Simulation summary

DLPNO-CCSD(T)/CBS//B3LYP-D4 plus ωB97M-V/SMD solvation with no outer waters run on the aqueous equilibrium [Zn(H2O)6]²⁺ + H2NSO3⁻ ⇌ [Zn(H2NSO3)(H2O)5]⁺ + H2O, ligand, in any protonation state: sulfamate (remark: the same calculation in ωB97M-V/SMD missed its lab check; the method's mean absolute error on like measurements is 9.5 log units) finished: log10 of the complex formation constant at 25 °C = 1.9
r2SCAN-D4/SMD//B3LYP-D4 with no outer waters run on formation of [Co(H2O2)(O2)(H2O)4]⁺ from [Co(HO2)(H2O)5]²⁺ and HO2⁻ with release of H2O in aqueous solution, ligand, in any protonation state: peroxide (remark: the same calculation in ωB97M-V/SMD missed its lab check; the method's mean absolute error on like measurements is 8.8 log units; a ligand is largely a radical, so the oxidation state is only formal) finished: log10 of the complex formation constant at 25 °C = 21.6
LC-ωPBE-D3(BJ)/SMD//B3LYP-D4 with no outer waters run on formation of [FeCl(H2O)5]²⁺ from [Fe(H2O)6]³⁺ and Cl⁻ in aqueous solution with release of H2O (remark: the same calculation in ωB97M-V/SMD missed its lab check; the method's mean absolute error on like measurements is 8.8 log units) finished: log10 of the complex formation constant at 25 °C = 15.4
PBE0-D3(BJ)/SMD//B3LYP-D4 with no outer waters run on C6H15NO3 binding to [Al(H2O)6]³⁺ in water (giving [Al(C6H16NO3)(OH)(H2O)4]³⁺ + H2O), ligand, in any protonation state: triethanolamine (remark: the same calculation in ωB97M-V/SMD missed its lab check; the method's mean absolute error on like measurements is 8.8 log units) finished: log10 of the complex formation constant at 25 °C = 13.3
PBE0-D3(BJ)/SMD//B3LYP-D4 with 12 explicit outer waters run on formation of [Cr(HPO4)(H2O)5]⁺ and H2O from [Cr(H2O)6]³⁺ and HPO4²⁻ in aqueous solution, ligand, in any protonation state: phosphate (remark: the same calculation in ωB97M-V/SMD missed its lab check; the method's mean absolute error on like measurements is 2.2 log units) finished: log10 of the complex formation constant at 25 °C = 10.6
LC-ωPBE-D3(BJ)/SMD//B3LYP-D4 with no outer waters run on aqueous equilibrium [FeCl3(H2O)2]⁻ + Cl⁻ ⇌ [FeCl4]²⁻ + 2 H2O (remark: the same calculation in ωB97M-V/SMD missed its lab check; the method's mean absolute error on like measurements is 8.8 log units) finished: log10 of the complex formation constant at 25 °C = 6.9
DLPNO-CCSD(T)/CBS//B3LYP-D4 plus ωB97M-V/SMD solvation with no outer waters run on aqueous equilibrium [TaF6]⁻ + F⁻ ⇌ [TaF7]²⁻ (remark: the same calculation in ωB97M-V/SMD missed its lab check; the method's mean absolute error on like measurements is 9.5 log units) finished: log10 of the complex formation constant at 25 °C = 8.2
r2SCAN-D4/SMD//B3LYP-D4 with no outer waters run on aqueous equilibrium [HfF4(H2O)2] + F⁻ ⇌ [HfF5(H2O)2]⁻ (remark: the same calculation in ωB97M-V/SMD missed its lab check; the method's mean absolute error on like measurements is 8.8 log units) finished: log10 of the complex formation constant at 25 °C = 16.4
r2SCAN-D4/SMD//B3LYP-D4 with 12 explicit outer waters run on aqueous complexation reaction [Cr(H2O)6]³⁺ + H3SiO4⁻ = [Cr(H3SiO4)(H2O)5]²⁺ + H2O, ligand, in any protonation state: silicate (remark: the same calculation in ωB97M-V/SMD missed its lab check; the method's mean absolute error on like measurements is 1.9 log units) finished: log10 of the complex formation constant at 25 °C = 4.4
r2SCAN-D4/SMD//B3LYP-D4 with no outer waters run on addition of NH3 to [Cu(NH3)(H2O)4]²⁺ to form [Cu(NH3)2(H2O)4]²⁺ in aqueous solution (remark: the same calculation in ωB97M-V/SMD missed its lab check; the method's mean absolute error on like measurements is 8.8 log units) finished: log10 of the complex formation constant at 25 °C = 8.4
r2SCAN-D4/SMD//B3LYP-D4 with no outer waters run on formation of [TiCl2(H2O)4]⁺ from [TiCl(H2O)5]²⁺ and Cl⁻ in water with loss of H2O (remark: the same calculation in ωB97M-V/SMD missed its lab check; the method's mean absolute error on like measurements is 8.8 log units) finished: log10 of the complex formation constant at 25 °C = 7.9
LC-ωPBE-D3(BJ)/SMD//B3LYP-D4 with no outer waters run on aqueous complexation reaction [Fe(H2O)6]³⁺ + C2H3O2⁻ = [Fe(C2H3O2)(H2O)5]²⁺ + H2O, ligand, in any protonation state: acetate (remark: the same calculation in ωB97M-V/SMD missed its lab check; the method's mean absolute error on like measurements is 8.8 log units) finished: log10 of the complex formation constant at 25 °C = 15.8